1. wurtzite-phase Al0.67Sc0.33N (0001) layer between two grounded Ti-terminated TiN (111) contacts, 8 cation planes thick, ordered alloy with zigzag chains of the rarer cation, rock-salt TiN strained to fit the film, abrupt single-domain model, polarized from bottom to top, with one N vacancy in the layer of cation plane 5 from the bottom, one per 55 Å², neutral cell, planes counted from the interface that the polarization points away from: r2SCAN+rVV10 (remark: not checked against measurements; the electrode is strained by up to 5.6%) ΔE_band relative to E_F at cation plane no. 7 (defective − defect-free) -0.36 eV, ΔE_band relative to E_F at cation plane no. 8 (defective − defect-free) -0.18 eV
2. wurtzite-phase AlN (0001) layer between two grounded Ni-terminated NiSi2 (001) contacts, 8 cation planes thick, fluorite-type NiSi2 strained to fit the film, abrupt single-domain model, polarized from bottom to top, with one N vacancy in the outermost layer at the top interface, one per 75 Å², neutral cell, planes counted from the interface that the polarization points away from: r2SCAN+rVV10 (remark: not checked against measurements; an electrode reconstructed) ΔE_band relative to E_F at cation plane no. 7 (defective − defect-free) -0.33 eV, ΔE_band relative to E_F at cation plane no. 8 (defective − defect-free) -0.12 eV
3. short-circuited RhAl(110)/HfO2(001)/RhAl(110) capacitor with a ferroelectric Pca2_1 film, 8 cation planes thick, CsCl-type RhAl strained to fit the film, abrupt single-domain model, polarization counted from cubic fluorite, polarized from bottom to top, with one O moved from the film's outermost layer into the electrode at the top interface, one per 79 Å², neutral cell, planes counted from the interface that the polarization points away from: r2SCAN+rVV10 (remark: not checked against measurements; an electrode reconstructed) ΔE_band relative to E_F at cation plane no. 7 (defective − defect-free) -0.18 eV, ΔE_band relative to E_F at cation plane no. 8 (defective − defect-free) -0.16 eV